## RhPb2 (space group I4/mcm), neutral O interstitial, 24-atom cell
DFT-PBE results
density of states within about 0.4 eV of the Fermi energy: 0.545 states/eV per atom

## InS (space group R3m), freestanding sheet, 2-layer slab
HSE06@PBE results
electron affinity: 4.46 eV

## C49 TiSi2 (100) (space group Cmcm), 7.0 Å thick
DFT-PBEsol results
specific surface energy: 2.23 J/m^2

## PtGe2, (100) thin film, thickness t ≈ 12 Å
DFT (r2SCAN) results
density of states within about 0.2 eV of the Fermi energy: 0.477 states/eV per atom

## Ag2LiGe (110) (space group Fm-3m), 4.5 Å thick
DFT (LDA) results
density of states within about 0.2 eV of the Fermi energy: 0.343 states/eV per atom

## Nb3HfN4 (space group Pm-3m)
SevenNet-l3i5 (machine-learned potential) results
remark: doubtful: the cell and its end members may not have kept one structure
energy relative to the composition-weighted average of HfN and NbN in their Fm-3m forms: -25.75 meV atom⁻¹

## Ti3CrFe4S8 (space group P-3m1)
RPBE results
remark: doubtful
total magnetic moment per atom: 0.78 Bohr magnetons per atom

## BeZnO2 (space group P3m1)
mBJ results
computed largest gap near E_F: 3.728 eV
computed energy separation between the highest filled and lowest empty states: 3.728 eV

## ordered AlP0.4As0.6 (11-20) (space group R3m), 8.0 Å thick
HSEsol results
computed bandgap energy: 1.88 eV

## Sn2Cu2La (100) (space group P4/nmm), 9.0 Å thick
DFT (r2SCAN) results
density of states within about 0.2 eV of the Fermi energy: 0.505 states/eV per atom

## SnGeSb4Te8 (space group C2/m), sheet, 2 layers
DFT (LDA) results
IP: 4.89 eV

## ZnO, neutral Zn vacancy defect (VZn), 36-atom supercell
PBE+D3 results
remark: doubtful: the moment doesn't fit the electron count, so bands are partly filled on this k-mesh
total magnetic moment per cell: 1.856 μ_B
maximum site-projected spin moment: 0.266 μ_B

## SnHfZr2Te8 (space group P2/m), freestanding sheet, 2-layer slab
PBE+D3(BJ) results
work function: 5.07 eV

## Co3PtPd2O6, (100) thin film, slab thickness of about 13 Å, indexed in the ordered cell, O atoms nearest the surface replaced with S
PBE+U results
work function: 5.15 eV

## GaCs2BSe6 (space group P21)
DFT-PBE results
ρ: 4.091 g/cm³
average nearest-neighbour interatomic distance: 2.511 Å
cell length a: 6.694 Å
lattice parameter b: 13.21 Å
c: 7.866 Å
lattice parameter β (conventional cell): 106.9 deg

## InBSb2 (space group P-4m2), Sn replacing In (SnIn), site fraction 1/8
DFT-PBE results
remark: doubtful: it includes the strain energy of another functional's geometry
substitution energy: 0.57 eV